crystal & space group & system & functional & remark & anisotropic component (A∥ − A$_{iso}$)/2 of the ⁹¹Zr hyperfine tensor [MHz] \\
\hline
baddeleyite (zirconia) & - & niobium–oxygen defect pair (Nb$_{\mathrm{Zr}}$–O$_{\mathrm{i}}$), charge 0, spin 1/2, about C1 symmetry, nucleus: Zr with 7 O at 2.06 to 2.30 Å, 3.13 Å from the atom with the most spin & r2SCAN on HSE06 geometries & this charge is never the stable one; the isotropic part lacks core polarization; in a test radical the isotropic part was over 25% off the all-electron value & 0.23 \\
ordered Hf$_{0.5}$Zr$_{0.5}$O$_2$ & No. 7 & silver substituting for hafnium (Ag$_{\mathrm{Hf}}$), polar orthorhombic phase, Hf and Zr in alternate (001) planes, charge 0, spin 1/2, about C1 symmetry, nucleus: Zr with 7 O at 2.09 to 2.26 Å, 2.09 Å from the atom with the most spin & DD-PBE0 on HSE06 geometries & hardly checked against measurements for such a metal; the isotropic part lacks core polarization & -0.80 \\